| Crystal | Space group | Case | Theory | Remark | Result | experiment |
|---|---|---|---|---|---|---|
| In₃Au₂P₅ | P4/mmm, #123 | at the lattice parameters of In₃Ga₂P₅ | WC | - | DOS near E_F (about ±0.2 eV) 0.440 states/eV per atom | - |
| TiNb₄ | I4/m, #87 | at 1.5 GPa | PBEsol | - | DOS near E_F (about ±0.2 eV) 1.560 states/eV per atom | - |
| MnCoPtAl | F4̄3m, #216 | (110)-plane biaxial strain: +1% | LDA | - | DOS near E_F (about ±0.2 eV) 0.362 states/eV per atom; avg. Fermi velocity v_F 5.056 10⁵ m/s; spin polarization near E_F 22.66 %; maximum site-projected spin moment 3.225 Bohr magnetons; magnetocrystalline anisotropy energy (MAE, easy axis positive) -0.067 meV atom⁻¹; magnetocrystalline anisotropy energy density (positive for an easy axis) -0.821 MJ/m³ | - |
| ordered SbP₁.₅As₀.₅Ga | P3m1, #156 | - | TASK | - | DOS near E_F (about ±0.2 eV) 0.309 states/eV per atom | - |
| Ca₂LiAuIn₄ | Amm2, #38 | - | HLE17 | - | DOS near E_F (about ±0.2 eV) 0.396 states/eV per atom | - |
| Sc2Cu2Al2InSn | Cmmm | - | r2SCAN+SOC | - | DOS near E_F (about ±0.2 eV) 0.428 states/eV per atom | - |
| WTi₂Si₃ | Amm2, #38 | - | r²SCAN | - | DOS near E_F (about ±0.2 eV) 0.416 states/eV per atom | - |
| CeNi₂P₂ | I4/mmm, #139 | (100)-plane biaxial strain: +0.8% | r2SCAN-L | doubtful: the average over energy may be far from the value at the Fermi level itself, and can even change the other way | DOS near E_F (about ±0.2 eV) 1.208 states/eV per atom | - |
| Pd2AgSn | P4/mmm | - | PBEsol | - | DOS near E_F (about ±0.2 eV) 0.553 states/eV per atom; avg. Fermi velocity v_F 5.146 10⁵ m/s; G_H 39.94 GPa; VRH-averaged elastic modulus E 110.2 GPa; single-crystal elastic constant C11 199.7 GPa; single-crystal elastic constant C12 107.3 GPa | - |
| SrNiMnGe2 | I-4m2 | - | PBEsol | - | DOS near E_F (about ±0.2 eV) 0.657 states/eV per atom; spin polarization near E_F 9.74 %; maximum site-projected spin moment 2.809 Bohr magnetons; magnetocrystalline anisotropy energy (MAE, easy axis positive) 0.034 meV atom⁻¹; magnetocrystalline anisotropy energy density (positive for an easy axis) 0.303 MJ/m³; orbital part of the moment on the most strongly magnetic element 0.005 Bohr magnetons | - |
| VSi₂ | I4/mmm, #139 | - | MGGAC | - | DOS near E_F (about ±0.2 eV) 0.369 states/eV per atom; avg. Fermi velocity v_F 5.593 10⁵ m/s | - |
| Ti₂Al₂C₃ | C2/m, #12 | shear strain of +4.5% between the [001] and [010] directions | WC | - | DOS near E_F (about ±0.2 eV) 0.385 states/eV per atom | - |
| CdO | Pm-3m | - | PBEsol+SOC | - | DOS near E_F (about ±0.2 eV) 0.294 states/eV per atom; avg. Fermi velocity v_F 1.572 10⁵ m/s | - |
| Pd₅AuCd₂ | I4/mmm, #139 | - | HSE06 | - | DOS near E_F (about ±0.2 eV) 0.333 states/eV per atom | - |
| cubic perovskite LaMnO₃ | - | - | LAK | - | DOS near E_F (about ±0.2 eV) 0.102 states/eV per atom; spin polarization near E_F 100 %; maximum site-projected spin moment 3.762 Bohr magnetons | LaMnO3 (orthorhombic, Pnma): ordered moment 3.7 μB (for Mn, 4.2 K) |
| Dy₃Zn₃Si₂Ge | P6̄2m, #189 | - | PBEsol | - | DOS near E_F (about ±0.2 eV) 2.656 states/eV per atom; spin polarization near E_F -82.25 %; maximum site-projected spin moment 4.643 Bohr magnetons | - |